DFT results

Within LDA on PBEsol geometries, a-Ru72W18C10 (melt-and-quench method) (remark: one sample is partly crystalline; a learned potential made the glass) is found to have a density of states at the Fermi level of 0.84 states/(eV atom).
A random distribution of Hf on the Rh sublattice of cubic rhodium (Rh) in Fm-3m, #225 (2.9 for every 100 atomic sites of the perfect crystal) was studied in LDA on PBEsol geometries, where its density of states at the Fermi level equals 1.2 states/(eV atom).
A self-supporting film (orientation (001), thickness 1.1 nm) of orthorhombic zirconium disilicide (ZrSi2) in Cmcm, #63 (thickness of 6 atomic planes) was studied in RPBE on rescaled r²SCAN geometries, where its density of states at the Fermi level equals 0.249 states/(eV atom).
A random distribution of Al on the Cu sublattice of trigonal Cu2Al3 in P-3m1, #164 (15% of Cu sites, equivalent to 6.0 per 100 total lattice sites) was studied in r²SCAN on PBEsol geometries (remark: a cell changed shape, which a film might not allow; it may no longer have this structure), where its density of states at the Fermi level equals 0.27 states/(eV atom).
A random distribution of Hf on the Al sublattice of cubic nickel monoaluminide (NiAl) in Pm-3m, #221 (6% of Al sites, equivalent to 2.8 per 100 total lattice sites) was studied in LDA on PBEsol geometries, where its density of states at the Fermi level equals 0.38 states/(eV atom).
A random distribution of Cl on the W sublattice of cubic tungsten (W) in Im-3m, #229 (12.0 for every 100 atomic sites of the perfect crystal) was studied in r²SCAN on PBEsol geometries (remark: the lattice partly rebuilt itself on relaxing), where its density of states at the Fermi level equals 0.47 states/(eV atom).
Within r2SCAN, a freestanding NW (wire axis ∥ [2-1-10], D = 0.98 nm) of trigonal Pd2Al3 in P-3m1, #164 (Al12Pd8 per period, 20 atoms in total) is found to have a density of states at the Fermi level of 0.322 states/(eV atom).
Within PBEsol, a random distribution of Ga on the Si sublattice of orthorhombic nickel monosilicide (NiSi) in Pnma, #62 (6% of Si sites, equivalent to 3.1 per 100 total lattice sites) is found to have a density of states at the Fermi level of 0.26 states/(eV atom).